Simulation summary

Li₂BaGa₂ (I4/mmm, #139) by PBE (remark: without LO-TO splitting) -> highest Γ-point phonon frequency 294 cm⁻¹